CuSnO<sub>3</sub> (copper tin oxide) (R32, rhombohedral) | PBEsol | volume per atom: 11.2 Å^3/atom